According to LAK on r²SCAN geometries, an O atom (bonded to 2 In and 1 Zn; to 3 In and 1 Zn without the defect; 2.45 Å from the defect) at interstitial H (charge +1; as a hydroxyl; nearest metals In at 2.7 Å, Zn at 2.7 Å, In at 2.8 Å, In at 2.9 Å and In at 3.2 Å) in amorphous In-Zn oxide (In:Zn = 5:1) (remark: such values missed their lab check; a learned potential made the glass; includes a lasting rearrangement of the glass) has a ¹⁷O NMR quadrupolar coupling parameter C_Q of 4.00 MHz.

According to TASK, V_O near the a-ZrO2/a-SiO2 interface (z = 4.0 Å into a-ZrO2 (z = 0 at interface 2), bonding neighbors: 3 Zr) (remark: one site in one model; the same calculation in HSE06 missed its lab check) has an effective electron correlation energy, U_eff, of the defect in charge state 0 of 1.23 eV.